{"compound": "Pr2Ni12Si7", "space_group": "P-6", "method": "r2SCAN", "remark": "4f moments left out", "net spin moment [μ_B/atom]": 0.00}
{"compound": "LaZn11", "space_group": "I41/amd", "method": "r2SCAN", "net spin moment [μ_B/atom]": 0.00}
{"compound": "TaMn3", "space_group": "P3m1", "method": "PBEsol", "net spin moment [μ_B/atom]": 0.00}
{"compound": "CdGa4As4S", "space_group": "R3m", "method": "HSE06+D3", "net spin moment [μ_B/atom]": 0.00}
{"compound": "Ba4Al3Si5", "space_group": "P-6m2", "method": "r²SCAN+rVV10", "net spin moment [μ_B/atom]": 0.00}
{"compound": "Ir2VSn", "space_group": "I4/mmm", "method": "r2SCAN", "net spin moment [μ_B/atom]": 0.00}
{"compound": "Pd16PbSi15", "space_group": "Cm", "method": "r2SCAN", "net spin moment [μ_B/atom]": 0.00}
{"compound": "Er2AsBr2", "space_group": "P-3m1", "method": "r²SCAN+rVV10", "remark": "4f moments left out", "net spin moment [μ_B/atom]": 0.00}